Benchmark for TaNi6Al (P63/mmc)

Lattice constant c
- experiment: 8.329 Å (hexagonal D0_24, polycrystal, phase within multiphase Ni-Al-Ta alloy, composition near nominal, X-ray diffraction)
- calculated, DFT (PBE): 8.296 Å

Lattice constant a
- experiment: 5.122 Å (hexagonal D0_24, polycrystal, phase within multiphase Ni-Al-Ta alloy, composition near nominal, X-ray diffraction)
- experiment: 5.087 Å (hexagonal D0_24, polycrystal, phase within multiphase Ni-Al-Ta alloy, composition near nominal, X-ray diffraction)
- calculated, DFT (PBE): 5.114 Å